Simulation summary

When a dangling bond on a Si atom back-bonded to three Si atoms, with H added, near the interface between SiO2 and Si(001) (0.8 Å into the Si from interface 2) is calculated with r2SCAN meta-GGA (remark: one site in one model; a lower structure may be missing; the same calculation in HSE06 missed its lab check), the binding energy (positive if bound) relative to interstitial H 7.1 Å into the Si (Fermi level at the VBM of Si) is 2.14 eV, the binding energy (positive if bound) relative to interstitial H 7.1 Å into the Si (Fermi level at mid-gap of Si) is 2.51 eV and the binding energy (positive if bound) relative to interstitial H 7.1 Å into the Si (Fermi level at the CBM of Si) is 2.35 eV. We ran r2SCAN meta-GGA on an interstitial aluminum atom in sinoite (Si2ON2) (remark: the spin is unsure; a lower state may be missing; the guest may have taken a host atom's site) and found that its unpaired electrons (charge 0) is 1, its unpaired electrons (charge -1) is 0.0 and its local moment on the Al atom (charge 0, in its PAW sphere) is 0.00 μB. We ran dielectric-dependent range-separated hybrid r2SCAN on intralayer W interstitial in free-standing monolayer 2H-WTe2 and found that its most stable charge with Fermi level in mid gap is 0.00 e, its highest stable charge is 1 e and its lowest stable charge is -1 e. We ran PBEsol on r2SCAN+rVV10 geometries on an unsupported 4-cation-layer (100) slab cleaved from ferroelectric o-HfO2 (Pca21) (polar axis c, with 2 H2O taken up on each face per 25 Å² cell) (remark: not checked against measurements; sensitive to the arrangement of H) and found that its magnitude of the difference between its faces' vacuum levels is 0.00 eV. We ran LAK on r2SCAN geometries on an O atom (bonded to 1 Ga and 2 Zn; 3.83 Å from the defect) at interstitial H (charge -1; as a hydroxyl; nearest metals Zn at 2.4 Å, Zn at 2.4 Å, Zn at 2.6 Å, Zn at 2.7 Å and In at 2.7 Å) in a-InGaZnO (In:Ga:Zn = 1:3:6) (remark: such values missed their lab check; a learned potential made the glass; it may ionize in a larger cell; metals trap two of the electrons, and in HSE06 such forms are almost never as stable as charge +1) and found that its quadrupole coupling C_Q of ¹⁷O is 4.52 MHz. When the complex formed by an arsenic-on-gallium antisite and an interstitial hydrogen atom in ZB GaAs (in its lowest form at each charge) is calculated with DD-r2SCAN, the transition level above valence band (+1/-1) is 1.05 eV, the pressure coefficient of the transition level's height above the valence band (+1/-1) is 6 meV/GPa and the pressure coefficient of the transition level's depth below the conduction band (+1/-1) is 107 meV/GPa. When GaAs (F-43m) with S on 3.7% of the As sites (8.1×10²⁰ cm⁻³) (periodic array of neutral dopants, at the undoped r2SCAN lattice, no spin-orbit coupling) is calculated with LAK on r2SCAN geometries (remark: the same calculation in HSE06 missed its lab check), the rise of the absorption edge (undoped host with as many electrons in rigid bands) is 0.661 eV, the optical effective mass (undoped host with as many electrons in rigid bands) is 0.217 m_e and the unscreened plasma energy (undoped host with as many electrons in rigid bands) is 2.27 eV. When a ferroelectric Pca2_1 HfO2(001) film sandwiched between Pd(111) electrodes under short-circuit conditions (8 cation planes thick, fcc Pd strained to fit the film, abrupt single-domain model, polarization counted from cubic fluorite) is calculated with TASK on r2SCAN+rVV10 geometries (remark: not checked against measurements; the electrode is strained by up to 5.3%; an electrode reconstructed), the out-of-plane electric field in the film (negative if it opposes the polarization) is 2.6 MV/cm. We ran HSE06 on r2SCAN geometries on an O atom (bonded to 2 In and 2 Zn; 2.68 Å from the defect) at an O vacancy (charge 0; the missing O was bonded to 2 In, 1 Ga and 1 Zn; nearest metals Zn at 1.4 Å, In at 2.3 Å, In at 2.4 Å, Ga at 2.4 Å and Zn at 3.5 Å) in a-InGaZnO (In:Ga:Zn = 2:1:1) (remark: such values missed their lab check; a learned potential made the glass; it may ionize in a larger cell) and found that its quadrupole coupling C_Q of ¹⁷O is 2.06 MHz. We ran HSE06 + Boltzmann transport with a constant mean free path on monoclinic Ca2Pd2Ga in C2/c, #15 (r2SCAN structure, axes b < c < a) (remark: not checked against measurements) and found that its transverse orbital magnetoresistance Δρ/ρ (averaged over three axes, with field times mean free path at 100 T nm) is 2.5 %, its transverse orbital magnetoresistance Δρ/ρ (averaged over three axes, with field times mean free path at 1000 T nm) is 48 %, its longitudinal orbital magnetoresistance Δρ/ρ (averaged over three axes, with field times mean free path at 100 T nm) is 1.3 % and its longitudinal orbital magnetoresistance Δρ/ρ (averaged over three axes, with field times mean free path at 1000 T nm) is 25 %. When an O vacancy (charge +1; the missing O was bonded to 3 Ga; nearest metals Ga at 1.6 Å, Ga at 1.8 Å, Ga at 2.1 Å, Ga at 3.2 Å and Ga at 3.9 Å) in amorphous indium gallium oxide with an atomic In:Ga ratio of 1:5 is calculated with HSE06 hybrid DFT (remark: not checked against measurements; a learned potential made the glass), the energy relative to the mean of the two neighbouring charge states (positive if this form is never stable) is 0.45 eV. When the reaction Ru(cymene)(chd)(g) + 8 N2H4(g) → Ru(s) + 16 HCN(g) + 19 H2(g) (chd: 1,3-cyclohexadiene, cymene: p-cymene) is calculated with rev-vdW-DF2 (remark: this method missed its lab check, putting depositions too far uphill), the electronic reaction energy is 20.32 eV, the reaction free energy with each gas at 1 bar (200 °C) is -2.49 eV, the reaction free energy with each gas at 1 bar (300 °C) is -6.16 eV and the reaction free energy with each gas at 1 bar (400 °C) is -9.87 eV. We ran PBE0-D3(BJ) on gaseous Mn(dmae)2 (dmae: 2-dimethylaminoethoxo) and found that its energy of the quartet relative to the sextet is 73.0 kJ/mol. When aqueous-phase [Ni(C2H3O3)(H2O)4]+ (octahedral, triplet, ligand bound by 1 alcohol OH and 1 carboxyl O, protonated at coordinated alcohol O; ligand, in any protonation state: glycolate) is calculated with B3LYP-D4/C-PCM with no outer waters, the O-H bond length of the most positive H is 0.971 Å, the zero-point energy is 408.0 kJ/mol and the coordination number of Ni is 6. When a C atom (bonded to 2 H, C and Al; C-C 1.54 Å, C-Al 1.95 Å) of intact adsorbed AlEt3 on bare amorphous InGaZnO4 (coverage 0.86 per nm²) is calculated with HSE06 ΔSCF on r2SCAN+rVV10 geometries (remark: its lab check passed, but had no case like this; one small patch, and a learned potential made the glass; at best metastable, as a reacted form is lower), the core-level C 1s binding energy (from the vacuum level of the adsorbate-free surface, calibrated to one measured line) is 288.94 eV. When Al(acac)(CH3) adsorbed on Al/Rh-terminated RhAl(110) (acac: acetylacetonate) is calculated with rev-vdW-DF2 (remark: this method missed its lab check), the formation energy (against Al(s), CH4(g), H2O(g) and H2(g)) is 2.18 eV. We ran ωB97X-D3(BJ) on gaseous AlH3(NCMe)⁺ (doublet, cation of: (acetonitrile)trihydridoaluminium) and found that its Hirshfeld charge on the Al atom is 0.63 e, its least positive Hirshfeld charge on one lone H on the central Al is -0.10 e, its most positive Hirshfeld charge on one lone H on the central Al is 0.01 e, its Hirshfeld charge on the acetonitrile ligand is 0.45 e, its Hirshfeld spin population on the Al atom is 0.34 and its lowest Hirshfeld spin population on one lone H on the central Al is 0.00. We ran DFT (PBEsol) on Sb replacing Si at the coincidence heterointerface of CoSi(001) in the B20 structure and the Ti-terminated (111) face of TiN (one solute atom per 1.15 nm², matched at 6:15 surface cells, rotated by 0°, TiN strained by 1.5% and -2.4%) (remark: the same calculation in r2SCAN missed its lab check; an idealized interface, with no sites tried inside the TiN; the interface was relaxed in a higher electronic state; the conductor would break within itself first) and found that its Rice-Wang change in the work of separation per solute atom (negative if embrittling) (solute on the TiN fracture surface) is -0.41 eV. We ran HSE06 hybrid DFT on F on Se's site in free-standing monolayer 1T-SnSe2 (remark: a carrier spreads over the cell; such sites, shapes and spins missed their lab check) and found that its net spin moment (charge 0) is 1 μB, its distance from the F atom to its nearest neighbour, Sn (charge 0) is 2.25 Å and its Bader charge of the F atom (charge 0) is -0.81 e. When the etch step CH3F(g) → CH3 (on 1 N) + F (on 1 Al) (CH3F breaking its C-F bond) on clean (10-10) facet of AlN (0.93 nm² cell) is calculated with HSE06-D3(BJ)//r2SCAN+rVV10 (remark: not checked against measurements), the activation barrier (from the adsorbed state) is 1.11 eV, the transition-state energy (relative to the separated reactants) is 0.22 eV and the reverse barrier is 3.96 eV. We ran TASK on interstitial H near the interface of Si4O5N2 on Si(001) (1.9 Å into the amorphous Si4O5N2 from interface 2, bonded to 1 N at charge +1, bonded to 1 Si at charge -1) (remark: one site in one model; a metastable level in HSE06; its depth differs with its charge; the same calculation in HSE06 missed its lab check) and found that its transition level above valence band of Si (0/-1) is 0.61 eV. We ran DFT (PBEsol) on tetragonal HfAu in P4/nmm, #129 (r2SCAN structure) and found that its product ρλ of resistivity and mean free path (constant mean free path, along a) is 12.3 ×10⁻¹⁶ Ω m², its product ρλ of resistivity and mean free path (constant mean free path, along c) is 20.5 ×10⁻¹⁶ Ω m² and its product ρλ of resistivity and mean free path (constant mean free path, from the conductivity's mean over directions) is 14.2 ×10⁻¹⁶ Ω m². When the band of the C-H stretch of CH3 bonded to N (one mode per cell) at the reacting site after the step O-H* + SiMe3(NMe2) → O-SiMe2(NMe2)* + CH4 on amorphous SiO2 with 4.1 OH per nm² (1.5 nm² cell) is calculated with r2SCAN+rVV10 (remark: not checked against measurements; one small patch, and a learned potential made the glass; noisy force constants; the product may have lower forms), the infrared intensity (per cell, field normal to the surface) is 1.4 km/mol. When gaseous AlMe3(thf) (name: trimethyl(tetrahydrofuran)aluminium) is calculated with binary-encounter-Bethe (BEB) theory on Hartree-Fock orbitals with an ωB97M-V threshold (remark: not checked against measurements), the peak total electron-impact ionization cross section is 23.6 Å² and the electron energy at the peak of the ionization cross section is 73 eV.